According to HSE06, an O vacancy with added H near the interface of amorphous HfO2 on amorphous SiO2 (2.7 Å into the amorphous HfO2 from interface 1) (remark: one site in one model; shallow levels aren't counted; the passivant doesn't stay bonded at the defect; a nearby site is lower; a lower state of another sort isn't counted; includes a wider rearrangement of the stack) has a stable charge with the Fermi level at the VBM of amorphous HfO2 of 3 e and a stable charge with the Fermi level at the CBM of amorphous HfO2 of -1 e.